Within PBEsol on HSE06 geometries, B on N's site next to Mg on B's site in h-BN [P63/mmc] (at the measured lattice, charge +2, spin 1/2, about Cs symmetry, nucleus: B with 3 N at 1.53 to 1.62 Å, part of the defect and with the most spin) (remark: the sign means little, as η is near 1) is found to have a quadrupole coupling eQVzz/h of ¹¹B of -0.87 MHz.